Computed values

Within r2SCAN, Te replacing Ge at a full screw dislocation in cubic germanium (Fd-3m) (Burgers vector 1/2⟨110⟩, line along ⟨110⟩, core structure: glide set, reconstructed with a double period, one defect per 16.1 Å of line) is found to have a distance between Te and its closest neighboring atom at the core, charge 0 of 2.63 Å, a Loewdin partial charge of the tellurium atom at the dislocation core, for overall defect charge 0 of 0.35 e, a separation between the most favourable binding site and the centre of the dislocation core in charge state 0 of 4.0 Å and an excess Voronoi volume, in the undecorated dislocation core, of the lowest-energy site for defect charge 0 of 2.8 %.

Within r2SCAN, an O atom (bonded to 2 In and 2 Zn; 3.40 Å from the defect) at an O vacancy holding two H (charge +2; as one H on metal and a hydroxyl; the missing O was bonded to 3 In and 1 Zn; nearest metals Zn at 1.9 Å, In at 2.1 Å, In at 2.2 Å, Ga at 3.7 Å and In at 3.8 Å) in amorphous phase of In-Ga-Zn-O with 2:1:2 cation stoichiometry (remark: not checked against measurements; a learned potential made the glass; without the cell's charged background, about 0.2 eV higher per unit of positive charge; with the core hole its sign may differ) is found to have an O 1s binding energy shift in the initial-state approximation, relative to the O mean in the pristine film of 0.30 eV and an initial-state O 1s core-level binding energy shift relative to the same atom in the defect-free structure of 0.07 eV.

Within DD-r2SCAN, Al on Si's site next to F on C's site in 4H-SiC (P63mc) (in its lowest form at each charge) (remark: not checked against measurements) is found to have a lowest diagonal component of the elastic dipole tensor in its principal axes, for charge state +2 and a Fermi level at the valence band edge (positive if it swells the crystal) of 4.6 eV, a P2 (principal elastic dipole components ordered P1 ≤ P2 ≤ P3, positive = expansive), q = +2, EF = E_VBM of 9.6 eV and a largest principal value of the elastic dipole tensor in charge state +2 with the Fermi level at the VBM (positive for lattice expansion) of 13.9 eV.

the abstraction RuCl₄(g) + CH₃(g) → RuCl₃(g) + CH₃Cl(g) was studied in ωB97X-D3(BJ) (remark: a ground state's spin is unsure), where its doublet TS entropy relative to isolated reactants (T = 298 K, p = 1 bar) equals -149.1 J/(mol K) and its zero-point energy correction to the activation enthalpy from separated reactants (doublet pathway) equals 17.8 kJ mol⁻¹.